First-principles data

- 15R-ZnS, iron substitutional on zinc (Fe_Zn), 3a (0, 0, 0.27): r2SCAN with HSE06 band edges unpaired-spin count for q = +1 5, unpaired-spin count for q = 0 4, unpaired-spin count for q = -1 3
- AlGa2Sb3 in I-4m2, interstitial antimony (Sb_i): r2SCAN+rVV10 with HSE06 band edges unpaired-spin count for q = +1 0.00, unpaired-spin count for q = 0 1, unpaired-spin count for q = -1 0.00